NiCoAl in Cmcm
functional: PBEsol
theoretical density: 7.100 g cm⁻³
mean nearest-neighbour distance: 2.431 angstrom
a-axis lattice constant: 2.968 angstrom
unit-cell parameter b: 11.83 angstrom
lattice parameter c: 3.852 angstrom
⟨d$_{NN}$⟩ (Co site, 14-fold coordination): 2.608 angstrom

BeCd$_3$S$_4$ in #215, biaxial ε$_∥$ = +1%, (001) plane
functional: r2SCAN
theoretical density: 4.420 g cm⁻³
mean nearest-neighbour distance: 2.304 angstrom
shortest Cd–X distance (X in the first shell): 2.541 angstrom
first-shell Cd bond distance (max.): 2.546 angstrom
(001) out-of-plane strain: -1.324 %

MnCu$_2$Al$_3$ in #65
functional: r2SCAN
theoretical density: 5.567 g cm⁻³
mean nearest-neighbour distance: 2.578 angstrom
a-axis lattice constant: 3.973 angstrom
unit-cell parameter b: 12.01 angstrom
lattice parameter c: 3.287 angstrom
⟨d$_{NN}$⟩ (Cu site, 12-fold coordination): 2.663 angstrom

Hf$_2$ZnC in #194
functional: r2SCAN
theoretical density: 11.07 g cm⁻³
mean nearest-neighbour distance: 2.439 angstrom
a-axis lattice constant: 3.258 angstrom
lattice parameter c: 14.18 angstrom
⟨d$_{NN}$⟩ (Hf site, 3-fold coordination): 2.266 angstrom

Na2BaP2 in I4/mmm
functional: HSE06
theoretical density: 3.304 g cm⁻³
mean nearest-neighbour distance: 2.758 angstrom
a-axis lattice constant: 4.575 angstrom
lattice parameter c: 11.78 angstrom
⟨d$_{NN}$⟩ (Na site, 4-fold coordination): 2.918 angstrom

HfTaZn in #69
functional: r2SCAN
theoretical density: 13.28 g cm⁻³
mean nearest-neighbour distance: 2.678 angstrom
a-axis lattice constant: 4.974 angstrom
unit-cell parameter b: 9.225 angstrom
lattice parameter c: 9.260 angstrom
⟨d$_{NN}$⟩ (Zn site, 10-fold coordination): 2.717 angstrom

Ti$_2$VNi in #123
functional: PBEsol
theoretical density: 6.198 g cm⁻³
mean nearest-neighbour distance: 2.609 angstrom
a-axis lattice constant: 3.004 angstrom
lattice parameter c: 6.096 angstrom
⟨d$_{NN}$⟩ (V site, 14-fold coordination): 2.794 angstrom

Ti2CoGe in F-43m
functional: PBEsol
theoretical density: 6.908 g cm⁻³
mean nearest-neighbour distance: 2.608 angstrom
a-axis lattice constant: 6.023 angstrom
⟨d$_{NN}$⟩ (Ge site, 8-fold coordination): 2.608 angstrom